DFT results

DFT (r2SCAN) predicts that an isolated sheet of ordered GeS1.5Te0.5 (biaxial in-plane strain ε = -1.6%) has a workfunction of 5.20 eV. DFT (r2SCAN) predicts that an isolated sheet of ZrTe2 has a workfunction of 4.93 eV. DFT (LDA) predicts that an isolated sheet of NbSnTe4 has a workfunction of 5.31 eV. r2SCAN+rVV10 gives an isolated sheet of SnGeBi4Se8 (biaxial in-plane strain ε = +2%) (remark: doubtful) a workfunction of 5.84 eV. AM05 gives an isolated sheet of MoTe2 (biaxial in-plane strain ε = +0.8%) a workfunction of 4.44 eV. DFT-PBEsol gives a sheet of OsReO6 (remark: doubtful) a workfunction of 6.00 eV. DFT (LDA) gives a sheet of GeBiSbTe4 (+3.6% biaxial strain in its plane) (remark: doubtful) a workfunction of 5.50 eV. PBEsol+SOC predicts that an isolated sheet of GeSeTe (biaxial in-plane strain ε = +0.5%) (remark: doubtful) has a workfunction of 5.15 eV. DFT (r2SCAN) gives an isolated sheet of GeInGaTe4 (cell parameters taken from GeBiGaTe4) (remark: doubtful) a workfunction of 5.32 eV. rev-vdW-DF2 predicts that an isolated sheet of GeGa2Se4 (remark: doubtful) has a workfunction of 5.44 eV. DFT-PBEsol gives a sheet of PuI3 (remark: doubtful) a workfunction of 5.17 eV. DFT-PBEsol predicts that an isolated sheet of WReSeS3 (remark: doubtful) has a workfunction of 4.19 eV. DFT (LDA) predicts that a sheet of NbMoS4 (+1% biaxial strain in its plane) has a workfunction of 6.31 eV. optB86b-vdW gives an isolated sheet of VPtSe2Te2 (remark: doubtful) a workfunction of 4.50 eV. DFT (r2SCAN) gives an isolated sheet of ZrSiTe (+2% uniaxial strain along the shortest lattice vector) a workfunction of 4.88 eV. r2SCAN+rVV10 gives an isolated sheet of ordered NbS1.5Te0.5 (+1.6% uniaxial strain along the shortest lattice vector) (remark: doubtful) a workfunction of 5.96 eV. WC gives a sheet of LiC12 a workfunction of 3.36 eV. DFT (LDA) predicts that a sheet of GeSbGaTe4 (remark: doubtful) has a workfunction of 4.91 eV. DFT-PBEsol gives an isolated sheet of ZrSnSSe3 (uniaxial strain of +1% in the sheet plane, transverse to the shortest primitive vector) (remark: doubtful) a workfunction of 5.86 eV. DFT-PBEsol gives an isolated sheet of TiSSe (uniaxial strain of +1% in the sheet plane, transverse to the shortest primitive vector) (remark: doubtful) a workfunction of 5.45 eV. DFT-PBEsol predicts that an isolated sheet of CoI2 (remark: doubtful) has a workfunction of 4.45 eV. optB86b-vdW predicts that an isolated sheet of TaPtSe2Te2 (remark: doubtful) has a workfunction of 4.49 eV. DFT (LDA) predicts that an isolated sheet of ordered SnSe0.5Te0.5 (cell parameters taken from Ge2SeTe) has a workfunction of 3.79 eV. DFT (LDA) gives a sheet of SnInScTe4 (remark: doubtful) a workfunction of 4.93 eV.